{"compound": "triclinic PbHg₆Al₈Te₂₀", "space_group": "P1", "method": "r²SCAN+rVV10", "theoretical band gap E_g [eV]": 0.61}
{"compound": "cubic Hf₆Co₁₆Ga₇", "space_group": "Fm3̄m", "method": "DFT-r2SCAN", "total magnetic moment per atom [μ_B/atom]": 0.00}
{"compound": "tetragonal PbCdBr₄(102) surface", "space_group": "I4₁/a", "method": "r²SCAN+rVV10", "surface energy [J m⁻²]": 0.27}
{"compound": "La3GaO", "space_group": "Pm-3m", "system": "(310) surface", "method": "DFT-r2SCAN", "surface energy [J m⁻²]": 0.95}
{"compound": "CsCl-type VRu(210) surface", "method": "DFT-r2SCAN", "surface energy [J m⁻²]": 2.77}
{"compound": "scheelite-type lead molybdenum oxide", "method": "DFT-HSE06", "theoretical band gap E_g [eV]": 3.99}
{"compound": "Sr3MnTi4O12", "space_group": "P42/nmc", "method": "r²SCAN+U", "modulus of rigidity [GPa]": 113, "modulus of elasticity [GPa]": 283}
{"compound": "orthorhombic HfNi(210) surface", "space_group": "Pnma", "system": "non-spin-polarized", "method": "DFT-r2SCAN", "vacuum work function [eV]": 4.04}
{"compound": "monoclinic BiAuSe₂", "space_group": "P2/m", "method": "r²SCAN+rVV10", "atomic volume [Å^3/atom]": 26.1}
{"compound": "rhombohedral LuNpO₄", "space_group": "R3̄m", "method": "DFT-r2SCAN", "maximum on-site magnetic moment [Bohr magnetons]": 1.81, "μ_0M [T]": 0.31, "energy of the lowest non-ferromagnetic order relative to the ferromagnetic state [meV per magnetic atom]": 3.4}
{"compound": "Yb2ScTaO6", "space_group": "P21/c", "method": "DFT-r2SCAN", "theoretical smallest direct band-gap energy E_g,dir [eV]": 0.41}
{"compound": "tetragonal Sr₃Nb₂O₇", "space_group": "I4/mmm", "method": "DFT-r2SCAN", "atomic volume [Å^3/atom]": 14.0}
{"compound": "LaBN2", "space_group": "Pnma", "method": "DFT-r2SCAN", "total magnetic moment per atom [μ_B/atom]": 0.00}
{"compound": "cubic Li₁₆Ba₆Pd₇", "space_group": "Fm3̄m", "method": "DFT-r2SCAN", "formation energy from the elements [eV atom⁻¹]": -0.23}
{"compound": "orthorhombic CaY₂Rh₂GeSi₂", "space_group": "Cmcm", "method": "DFT-r2SCAN", "total magnetic moment per atom [μ_B/atom]": 0.00}
{"compound": "monazite-type bismuth orthophosphate", "space_group": "P2₁/c", "method": "DFT-r2SCAN", "mass density [g/cm3]": 6.79, "ΔE vs. competing phases [meV atom⁻¹]": -88, "cohesive energy [eV atom⁻¹]": 4.93, "measured": "BiPO4 (P21/m): density 6.323 g/cm³"}
{"compound": "monoclinic Ba₁₆CuAl₆TaSb₈S₄₀", "space_group": "Cm", "method": "HSEsol", "theoretical band gap E_g [eV]": 1.70}
{"compound": "monoclinic Sr₂Be(SO₄)(OH)₂F₂", "space_group": "C2", "method": "HSE06 with spin-orbit coupling where it matters, over all directions", "m_e* [m₀]": 0.53}
{"compound": "NiCuZnAl", "space_group": "F-43m", "system": "(110) surface", "method": "DFT-r2SCAN", "remark": "on (110), next to Ni", "DFT-r2SCAN reaction barrier for H₂ dissociation from the adsorbed molecular precursor [eV]": 0.12}
{"compound": "tetragonal TiAuAl₂(212) surface", "space_group": "P4/mmm", "method": "DFT-r2SCAN", "surface energy [J m⁻²]": 1.78}
{"compound": "tetragonal ZnPdSe₂", "space_group": "P4₂/mmc", "method": "DFT-r2SCAN", "formation energy from the elements [eV atom⁻¹]": -0.54}
{"compound": "monoclinic Sc₅Hf₆N₁₂", "space_group": "C2/m", "method": "DFT-r2SCAN", "mass density [g/cm3]": 8.92, "ΔE vs. competing phases [meV atom⁻¹]": 45, "cohesive energy [eV atom⁻¹]": 7.06, "density of states at the Fermi energy [per eV per atom]": 0.15}
{"compound": "full-Heusler Fe₂TiSi", "method": "DFT-PBEsol", "total magnetic moment per atom [μ_B/atom]": 0.00}
{"compound": "monoclinic Cs₂Cu₂TiSiO₆", "space_group": "P2/c", "method": "r²SCAN+rVV10", "formation energy from the elements [eV atom⁻¹]": -2.16}